{"formula": "Y2TaNbO8", "sg": "C2", "case": "neutral Y vacancy (site 2 of 2), 24-atom cell, from the pure elements", "xc": "WC", "remark": "doubtful: it includes the strain energy of another functional's geometry", "formation enthalpy [eV]": 15.19}
{"formula": "Sc3In2N5", "sg": "#12", "case": "neutral In on the Sc site (site 2 of 2), 30-atom supercell, referenced to the pure elements", "xc": "LDA", "remark": "doubtful: it includes the strain energy of another functional's geometry", "formation enthalpy [eV]": 4.75}
{"formula": "NbP", "sg": "I41md", "case": "neutral Nb vacancy, 36-atom cell, P-rich", "xc": "PET-OMAD-S (machine-learned potential)", "formation enthalpy [eV]": 1.69}
{"formula": "Al4N3P", "sg": "Pm", "case": "neutral N-on-P antisite, under +1.5% of biaxial strain in the (001) plane (on the ordered crystal's own axes), 32-atom cell, from the pure elements", "xc": "GGA-PBE", "formation enthalpy [eV]": -2.48}